| formula | system | theory | remark | result |
|---|---|---|---|---|
| supported Au6 cluster on low-cristobalite SiO2(101) covered with OSiMe3 at 2.4 groups/nm² and OH at 2.4 groups/nm² | most stable cluster geometry obtained, surface reaction not included | HSE06+D3(BJ)//r²SCAN+rVV10 | the same calculation in r2SCAN+rVV10 missed its lab check; may include a change of the surface itself; an atom lies within the surface | E_b/n relative to isolated gas-phase atoms (positive = bound) 2.16 eV; binding energy relative to separate adsorbed clusters of 4 and 2 atoms (positive if bound) 1.48 eV |
| surface-hydroxylated m-HfO2(001) (7.6 OH_br/nm²) | surface Hf atom (bonded to 6 O, and to N of the adsorbate; 0.9 Å below the adsorbate-free surface's top heavy atom) beside the adsorbed product of the step O-H* + O-Hf(C5H5)(NMe2)2* → (O)2Hf(C5H5)(NMe2)* + HNMe2 (earlier: HfCp(NMe2)3 binds at O-H and loses NMe2 as HNMe2), θ = 0.95 nm⁻² | r²SCAN on r²SCAN+rVV10 geometries | the product may have lower forms | initial-state Bader charge of Hf (no core hole) 2.63 e; Hf Bader charge (core-hole state, incl. hole charge) 2.75 e |